Computed values

crystal, symmetry, case, method, remark, result
tetragonal ScNb2Mn3, "P4/mmm, tetragonal", under 4 GPa pressure, r2SCAN-L, "doubtful: the cells may be in different spin or electronic states, so their differences needn't come from the stated change", "near-Fermi-level density of states (DOS, window half-width ≈ 0.2 eV) 1.220 states/eV per atom; degree of spin polarisation around EF -22.86 %; maximum local spin moment 2.376 Bohr magnetons"
Ta2Sn2S7Se, P3m1, -, rVV10, -, "near-Fermi-level density of states (DOS, window half-width ≈ 0.4 eV) 0.349 states/eV per atom; GH 23.99 GPa; polycrystalline Young's modulus (Hill) 60.27 GPa; C11 129.5 GPa; C12 36.07 GPa; C13 14.77 GPa"
orthorhombic ordered Hf0.5Ti0.5C, "Pmmn, orthorhombic", with the lattice vectors of HfZrC2, WC, -, "near-Fermi-level density of states (DOS, window half-width ≈ 0.2 eV) 0.162 states/eV per atom"
tetragonal Mg4RhZn, "P4/mmm, tetragonal", -, r2SCAN meta-GGA, -, enthalpy of formation -0.24 eV per atom
Ba2HoSbO6, Fm-3m, -4.5% biaxial strain in the (001) plane, PBE0-1/3, not the ground state, magnetic moment per atom 0.40 Bohr magnetons per atom
trigonal sodium hexachloroplumbate(IV), "P-3m1, trigonal", -, HISS+SOC, doubtful, hole effective mass (harmonic mean over directions) 1.768 m_e
AlP, P42/mnm, -, sX-LDA, without LO-TO splitting, maximum zone-center phonon frequency (no LO-TO splitting) 480 cm-1
orthorhombic platinum digermanide, "Pnnm, orthorhombic", "uniaxial ε_[001] = +3.6%, ε⊥ = 0", DFT (PBEsol), -, lowest q = 0 optical phonon frequency ν_opt (minus sign if imaginary) 73.86 cm-1